With GGA-PBEsol, we obtain for the band of the bend of CH bonded to two C and Hf (mixed with the C-C stretch of CH bonded to two C and Hf; the 4th highest in wavenumber of 6 such; 4 modes per cell) at the reacting site after the step O-H* + HfCp2Me2 → O-Hf(C5H5)2Me* + CH4 on OH-terminated α-cristobalite SiO₂(101) with 4.9 single Si-OH groups per nm² (1.6 nm² cell) (remark: not checked against measurements; the product may have lower forms) an infrared intensity (per cell, field normal to the surface) of 130 km/mol. With r2SCAN+rVV10, we obtain for the band of the Si-H stretch of SiH bonded to three Si (the lower in wavenumber of 2 such; one mode per cell) at the reacting site after the step Si-H* + SiMe3(NMe2) → Si-SiMe3* + HNMe2 on H-terminated Si(110) (one H per surface Si atom) (1.3 nm² cell) (remark: not checked against measurements; the product may have lower forms) an infrared intensity (per cell, field normal to the surface) of 5.7 km/mol.